Q: What does r2SCAN give for a-Fe–Co–P (52 at.% Fe, 23 at.% Co and 25 at.% P) (remark: a learned potential made the glass)?
A: The mass per unit volume is 7.305 g cm⁻³, the average atomic coordination is 12.13, the average bond length d_avg is 2.533 angstrom and the energy of formation is -0.173 eV atom⁻¹.